## Sc2MgIn2 [P4/mbm, No. 127]
r2SCAN meta-GGA results
partial DOS of Sc 3d states at EF per eV and Sc atom: 1.06
partial DOS of In 5s states at EF per eV and In atom: 0.019
partial DOS of In 5p states at EF per eV and In atom: 0.38

## TlFeBr4 [Pnna, No. 52]
r2SCAN+U+rVV10 shifted to the HSE06 gap results
static refractive index n(0): 2.07
ε∞: 4.29
index of refraction at 589 nm: 2.24
optical birefringence (λ → ∞): 0.059
refractive-index anisotropy at 589 nm: 0.099
absorption threshold for vertical transitions at α = 1 μm⁻¹: 2.73 eV

## MgAgAuGa [F-43m]
r2SCAN meta-GGA results
mean atomic volume: 17 Å³/atom

## ScMg14In [P4/mmm, No. 123]
r2SCAN meta-GGA results
ε′(633 nm): -27
imaginary part of the dielectric function at 633 nm: 12

## CsEu2I5 [P21/c, No. 14]
r2SCAN+rVV10 results
closest Eu–I contact distance: 3.26 Å
closest Cs–I contact distance: 3.73 Å

## Ca2AuGa12 [P4/mmm, No. 123]
r2SCAN meta-GGA results
average Ca Bader charge: 1.39 e
average Au Bader charge: -1.21 e
average Ga Bader charge: -0.13 e

## Ag2PdF6 [P42/mnm, No. 136]
r2SCAN meta-GGA results
electron band mass: 1.40 m0

## Ca2Pd2Ag [Immm, No. 71]
r2SCAN meta-GGA results
G: 24.1 GPa
tensile modulus: 64.9 GPa
Poisson coefficient: 0.34
ρ: 6.11 g/cm^3
bulk modulus B: 68.2 GPa
universal anisotropy index A^U: 0.86

## Ti2PdCu [Pmmm, No. 47]
r2SCAN meta-GGA results
avg. spin mag. moment per Ti (own + induced): 0.88 μB

## Ca2Si8PoO20 [I422, No. 97]
r2SCAN meta-GGA results
electric field gradient Vzz at Po: 2.32 ×10²¹ V/m²
EFG asymmetry (Po): 0.00

## Sr2LaRuO6 [P21/c]
HSE06 hybrid DFT results
theoretical band-gap energy: 2.6 eV

## SrCu5Au7 [Imm2, No. 44]
r2SCAN meta-GGA results
average Sr Bader charge: 1.44 e
average Cu Bader charge: 0.23 e
average Au Bader charge: -0.37 e

## Mo3B2 [Immm]
r2SCAN meta-GGA results
E_f: -0.3 eV/atom

## Ti6AgSb2 [P-62m, No. 189]
r2SCAN meta-GGA results
product of resistivity and electron mean free path along the least favourable axis: 56.4 ×10⁻¹⁶ Ω m²

## C2H6N8O3Pb [P21/c, No. 14]
r2SCAN+rVV10 shifted to the HSE06 gap results
static refractive index n(0): 1.78
ε∞: 3.18
index of refraction at 589 nm: 1.82
optical birefringence (λ → ∞): 0.326
refractive-index anisotropy at 589 nm: 0.352
Abbe number Vd: 33

## La2Ir4InSi3 [P-4m2, No. 115], 193Ir Mössbauer spectroscopy
r2SCAN meta-GGA results
average isomer shift relative to Ir metal: 0.51 mm/s

## ZnInGaS4 [I-4, No. 82]
r2SCAN meta-GGA results
bulk elastic modulus: 44 GPa

## Hg [R-3m, No. 166]
r2SCAN meta-GGA results
E_f: 0.0 eV/atom

## CsNdS2 [R-3m]
r2SCAN+rVV10 results
me* (∥ ab): 0.47 m0
electron effective mass along the c axis: 0.61 m0

## CaPd3O4 [Pm-3n, No. 223]
r2SCAN meta-GGA results
ε′(633 nm): -0.73
imaginary part of the dielectric function at 633 nm: 13

## Ti3Ni4Bi4 [I-42m, No. 121]
r2SCAN meta-GGA results
mean atomic volume: 20 Å³/atom

## RbNaAsS3 [C2/m, No. 12]
r2SCAN+rVV10 results
mean atomic volume: 29 Å³/atom

## Sr2Zn4Ga [P21/m, No. 11]
r2SCAN meta-GGA results
E_f: -0.3 eV/atom

## LaSnTe [I4/mmm, No. 139]
r2SCAN+rVV10 results
average Bader volume per La atom: 23.1 Å³
average Bader volume per Sn atom: 32.7 Å³
average Bader volume per Te atom: 38.5 Å³